Simulation summary

HSE06 on r2SCAN geometries predicts that a Zn atom (bonded to 5 O; to 6 O without the defect; 2.48 Å from the defect) at interstitial H (charge -1; as H on metal; nearest metals In at 1.9 Å, Zn at 1.9 Å, Zn at 2.5 Å, In at 3.2 Å and In at 3.3 Å) in amorphous InGaZnO4 (cooled at 3 K/ps) (remark: such values missed their lab check; a learned potential made the glass; usually not the lowest form at this charge; includes a lasting rearrangement of the glass; the sign means little, as η is near 1) has a ⁶⁷Zn quadrupole coupling C_Q (eQV_zz/h) of -21.3 MHz.